First-principles data

Compound & Space group & Case & Theory & Remark & Result \\
\hline
ScZrRuFe & F-43m & - & PBEsol+DMFT & - & max. long-lived d moment (PM state) 0.371 Bohr magnetons; maximum instantaneous local moment of a d shell 1.718 Bohr magnetons; quasiparticle mass renormalisation 1.327 \\
FeB₂ (iron diboride) & - & (10-10) slab, ca. 10 Å thick & PBEsol+DMFT & - & max. long-lived d moment (PM state) 0.743 Bohr magnetons; maximum instantaneous local moment of a d shell 1.823 Bohr magnetons; quasiparticle mass renormalisation 1.684 \\
HfCoNi4 & F-43m & neutral Hf vacancy, 24-atom cell & PBEsol+DMFT & - & max. long-lived d moment (PM state) 1.622 Bohr magnetons; maximum instantaneous local moment of a d shell 1.855 Bohr magnetons \\
CsCl-type CoFe & - & As_Co center, 1/16 substitution & PBEsol+DMFT & - & max. long-lived d moment (PM state) 2.278 Bohr magnetons; maximum instantaneous local moment of a d shell 2.595 Bohr magnetons \\
Sc₆FeTe₂ & P-62m & Mn_Fe center, 25% Mn substitution & PBEsol+DMFT & - & max. long-lived d moment (PM state) 0.516 Bohr magnetons; maximum instantaneous local moment of a d shell 2.131 Bohr magnetons \\
Y₂PtSi₃ & P6/mmm & Ni_Pt center, 1/4 substitution & PBEsol+DMFT & - & max. long-lived d moment (PM state) 0.034 Bohr magnetons; maximum instantaneous local moment of a d shell 0.970 Bohr magnetons \\
LaMn4Al8 & C2/m & Ge substituting for Al (10-fold site), 1 in 16 & PBEsol+DMFT & not the ground state & max. long-lived d moment (PM state) 2.309 Bohr magnetons; maximum instantaneous local moment of a d shell 2.837 Bohr magnetons \\
TiCrIrZn & F-43m & (110) slab, 4.3 Å thick & PBEsol+DMFT & - & max. long-lived d moment (PM state) 3.772 Bohr magnetons; maximum instantaneous local moment of a d shell 3.956 Bohr magnetons \\
MnHfAs₂O₈ & I-4m2 & - & PBEsol+DMFT & not the ground state & max. long-lived d moment (PM state) 4.855 Bohr magnetons; maximum instantaneous local moment of a d shell 4.870 Bohr magnetons \\
Fe3GaAl2 & P4/mmm & - & PBEsol+DMFT & - & max. long-lived d moment (PM state) 0.629 Bohr magnetons; maximum instantaneous local moment of a d shell 1.764 Bohr magnetons \\
Ta2MoSi2C5 & P3m1 & - & PBEsol+DMFT & - & max. long-lived d moment (PM state) 0.230 Bohr magnetons; maximum instantaneous local moment of a d shell 1.751 Bohr magnetons \\
Nb₅Mo & Cmmm & (010) slab, 13.7 Å thick & PBEsol+DMFT & - & max. long-lived d moment (PM state) 0.151 Bohr magnetons; maximum instantaneous local moment of a d shell 1.775 Bohr magnetons; quasiparticle mass renormalisation 1.113 \\
HfTi3Cr3N7 & I4mm & O substituting for N (site 6 of 7), 7.14% O & PBEsol+DMFT & not the ground state & max. long-lived d moment (PM state) 3.452 Bohr magnetons; maximum instantaneous local moment of a d shell 3.635 Bohr magnetons \\
TiCo₂Si & - & (110) slab, ca. 8 Å thick & PBEsol+DMFT & - & max. long-lived d moment (PM state) 0.288 Bohr magnetons; maximum instantaneous local moment of a d shell 1.590 Bohr magnetons; quasiparticle mass renormalisation 1.443 \\
ZrMnRh₂ & Fm-3m & (110) slab, 8.9 Å thick & PBEsol+DMFT & - & max. long-lived d moment (PM state) 4.067 Bohr magnetons; maximum instantaneous local moment of a d shell 4.149 Bohr magnetons \\
MnFe2Si & Fm-3m & Mo substituting for Mn, 1 in 8 & PBEsol+DMFT & - & max. long-lived d moment (PM state) 2.761 Bohr magnetons; maximum instantaneous local moment of a d shell 3.083 Bohr magnetons \\
Fe₂Al₃ & I4/mmm & (001) slab, 7.1 Å thick & PBEsol+DMFT & - & max. long-lived d moment (PM state) 0.257 Bohr magnetons; maximum instantaneous local moment of a d shell 1.626 Bohr magnetons; quasiparticle mass renormalisation 1.419 \\
Co₂ZnAl₃ & P4/mmm & - & PBEsol+DMFT & - & max. long-lived d moment (PM state) 0.255 Bohr magnetons; maximum instantaneous local moment of a d shell 1.325 Bohr magnetons; quasiparticle mass renormalisation 1.505 \\
Mo₂V₂S₅Te₃ & P3m1 & - & PBEsol+DMFT & - & max. long-lived d moment (PM state) 0.619 Bohr magnetons; maximum instantaneous local moment of a d shell 1.908 Bohr magnetons \\
Ti2Co3Sn2 & R3m & Al substituting for Co (site 2 of 3), 1 in 12 & PBEsol+DMFT & - & max. long-lived d moment (PM state) 0.864 Bohr magnetons; maximum instantaneous local moment of a d shell 1.635 Bohr magnetons \\
HfTi2N2 & Immm & (100) surface, 4.6 Å film & PBEsol+DMFT & - & max. long-lived d moment (PM state) 0.174 Bohr magnetons; maximum instantaneous local moment of a d shell 1.484 Bohr magnetons; quasiparticle mass renormalisation 1.149 \\
La₂Cr₂CSi₂ & I4/mmm & - & PBEsol+DMFT & - & max. long-lived d moment (PM state) 0.539 Bohr magnetons; maximum instantaneous local moment of a d shell 1.969 Bohr magnetons; quasiparticle mass renormalisation 1.342 \\
Co₂CuSn₄ & R-3m & (10-11) slab, 7.0 Å thick & PBEsol+DMFT & - & max. long-lived d moment (PM state) 0.323 Bohr magnetons; maximum instantaneous local moment of a d shell 1.408 Bohr magnetons; quasiparticle mass renormalisation 1.366 \\
Cu3Au-type PtNi₃ & - & - & PBEsol+DMFT & - & max. long-lived d moment (PM state) 0.303 Bohr magnetons; maximum instantaneous local moment of a d shell 1.054 Bohr magnetons \\